GdOs$_2$Si$_2$ (space group No. 139), Co$_\text{Os}$ center, 1 of 10 replaced by r2SCAN meta-GGA -> density of states within about 0.4 eV of the Fermi level 0.485 states/eV per atom, spin polarisation near the Fermi level -4.09 %, net spin moment of the cell 35.76 μB, largest spin moment on one atom 7.129 μB
BaLaPd$_2$Sb$_2$ (space group No. 164), Pd$_\text{La}^{×}$ center, 24 atoms per supercell by HSE06 hybrid DFT (remark: doubtful) -> density of states within about 0.4 eV of the Fermi level 0.410 states/eV per atom
CaMgAg$_4$ (space group No. 216), Cd$_\text{Mg}$ center, 1 of 4 replaced by r2SCAN meta-GGA -> density of states within about 0.4 eV of the Fermi level 0.449 states/eV per atom
trinickel silicide (space group No. 221), Al$_\text{Ni}$ center, 1 of 24 replaced by HSE06 hybrid DFT -> density of states within about 0.4 eV of the Fermi level 0.270 states/eV per atom
HfZrC (space group P3m1), neutral Zr vacancy, 27-atom cell by GGA-PBEsol -> density of states within about 0.4 eV of the Fermi level 0.770 states/eV per atom
RuRh$_4$ (space group No. 12), Ru$_\text{Rh}^{×}$ center, 30 atoms per supercell by GGA-PBEsol -> density of states within about 0.4 eV of the Fermi level 1.173 states/eV per atom
BaLaBi (space group No. 139), La$_\text{Ba}^{×}$ center, 30 atoms per supercell by r2SCAN meta-GGA -> density of states within about 0.4 eV of the Fermi level 1.097 states/eV per atom
ScHf$_3$Ir$_{12}$ (space group No. 123), He$_\text{i}^{×}$ center, 32 atoms per supercell by vdW-DF2 -> density of states within about 0.4 eV of the Fermi level 0.736 states/eV per atom
infinite-layer CaCuO$_2$, copper-site vanadium, 1 of 8 replaced by HSE06 hybrid DFT -> density of states within about 0.4 eV of the Fermi level 0.081 states/eV per atom, net spin moment of the cell 0.004 μB, largest spin moment on one atom 0.643 μB
LaFeSn$_3$ (space group No. 107), Ni$_\text{Fe}$ center, 1 of 5 replaced by GGA-PBEsol -> density of states within about 0.4 eV of the Fermi level 0.547 states/eV per atom
Pd$_2$PTe$_3$ (space group No. 164) by HSE12 -> density of states within about 0.4 eV of the Fermi level 0.303 states/eV per atom
Ca$_4$MgGa$_3$ (space group No. 123), V$_\text{Ga}^{×}$ center (site 3 of 3), 32 atoms per supercell by DFT-LDA -> density of states within about 0.4 eV of the Fermi level 0.572 states/eV per atom
Zr$_2$PdCu$_3$In$_2$ (space group No. 115), Zn$_\text{In}$ center, 1 of 8 replaced by GGA-PBEsol -> density of states within about 0.4 eV of the Fermi level 0.309 states/eV per atom
Y$_2$Pt$_3$CuGe$_4$ (space group No. 115), Y$_\text{Pt}^{×}$ center (5-fold site), 30 atoms per supercell by optB88-vdW -> density of states within about 0.4 eV of the Fermi level 0.404 states/eV per atom
AlB2-type NbB2 (space group P6/mmm), La substituting for Nb, 1 in 8 by r²SCAN+SOC -> density of states within about 0.4 eV of the Fermi level 0.337 states/eV per atom
Ba$_3$CaNi (space group No. 166) by HSE06 hybrid DFT -> density of states within about 0.4 eV of the Fermi level 0.670 states/eV per atom
SrAuSn (space group No. 187) by HSE06 hybrid DFT -> density of states within about 0.4 eV of the Fermi level 0.260 states/eV per atom
Sr$_2$Pd$_3$P$_3$ (space group No. 71), Y$_\text{Sr}$ center (next to 6 P and 8 Pd), 1 of 8 replaced by vdW-DF-cx -> density of states within about 0.4 eV of the Fermi level 0.332 states/eV per atom
Ca4Pd2N (space group I4/mmm), neutral N interstitial, 35-atom cell by EV93 -> density of states within about 0.4 eV of the Fermi level 0.360 states/eV per atom
WTiSi$_2$C$_4$ (space group No. 156), Sn$_\text{Si}$ center (site 2 of 2), dopant: Sn, 25% by LDA+SOC -> density of states within about 0.4 eV of the Fermi level 0.289 states/eV per atom
Mo$_3$VS$_5$Se$_3$ (space group No. 156) by HSE06+D3(BJ) -> density of states within about 0.4 eV of the Fermi level 0.045 states/eV per atom, spin polarisation near the Fermi level 9.37 %, largest spin moment on one atom 1.125 μB
Ca2Zn4InGa3 (space group P-4m2) by DFT-LDA -> density of states within about 0.4 eV of the Fermi level 0.336 states/eV per atom
Zr$_5$S$_4$ (space group No. 87) by GGA-PBEsol (remark: doubtful: the average over energy may be far from the value at the Fermi level itself, and can even change the other way) -> density of states within about 0.4 eV of the Fermi level 0.656 states/eV per atom
NbIr$_2$ (space group No. 141) by v2-sregTM -> density of states within about 0.4 eV of the Fermi level 0.606 states/eV per atom